{"compound": "CaRu2P2", "space_group": "I4/mmm", "method": "r2SCAN meta-GGA", "ωp [eV]": 4.2, "r.m.s. band velocity at the Fermi level [×10⁶ m/s]": 0.66, "DOS at EF summed over both spin channels [per eV per atom]": 0.25, "electron–phonon coupling constant λ": 0.29, "λtr": 0.32, "phonon energy at which the cumulative transport electron-phonon coupling reaches half its total [meV]": 18}
{"compound": "LaRuRhGa2", "space_group": "I-4m2", "method": "r2SCAN meta-GGA", "ωp [eV]": 2.5, "r.m.s. band velocity at the Fermi level [×10⁶ m/s]": 0.34, "ħω_ln [meV]": 12, "Allen–Dynes root-mean-square phonon frequency ω2 [meV]": 15, "λ⟨ω²⟩ [meV²]": 77, "energy below which phonons contribute 50% of the EPC constant λ [meV]": 11}
{"compound": "PtSi2", "space_group": "Pnnm", "method": "r2SCAN meta-GGA", "plasma energy ħω_p along a [eV]": 3.5, "plasma frequency along the b axis [eV]": 5.1, "c-axis plasma frequency [eV]": 3.4}
{"compound": "NaAlSi", "space_group": "P4/nmm", "method": "r2SCAN meta-GGA", "ωp [eV]": 1.6, "r.m.s. band velocity at the Fermi level [×10⁶ m/s]": 0.38, "ħω_ln [meV]": 20, "Allen–Dynes root-mean-square phonon frequency ω2 [meV]": 26, "λ⟨ω²⟩ [meV²]": 200, "energy below which phonons contribute 50% of the EPC constant λ [meV]": 22}
{"compound": "Pd3Se2", "space_group": "R32", "method": "r2SCAN meta-GGA", "plasma energy ħω_p along a [eV]": 3.4, "c-axis plasma frequency [eV]": 3.5}
{"compound": "Y3NiPt2Zn3", "space_group": "P-62m", "method": "r2SCAN meta-GGA", "ωp [eV]": 4.0, "r.m.s. band velocity at the Fermi level [×10⁶ m/s]": 0.40, "DOS at EF summed over both spin channels [per eV per atom]": 0.73, "electron–phonon coupling constant λ": 0.60, "λtr": 0.61, "phonon energy at which the cumulative transport electron-phonon coupling reaches half its total [meV]": 12}
{"compound": "Ru5Si3", "space_group": "Pbam", "method": "r2SCAN meta-GGA", "ωp [eV]": 3.1, "r.m.s. band velocity at the Fermi level [×10⁶ m/s]": 0.26, "DOS at EF summed over both spin channels [per eV per atom]": 0.71, "electron–phonon coupling constant λ": 0.69, "λtr": 0.72, "phonon energy at which the cumulative transport electron-phonon coupling reaches half its total [meV]": 17}
{"compound": "YB", "space_group": "Cmcm", "method": "r2SCAN meta-GGA", "plasma energy ħω_p along a [eV]": 3.6, "plasma frequency along the b axis [eV]": 4.0, "c-axis plasma frequency [eV]": 5.8}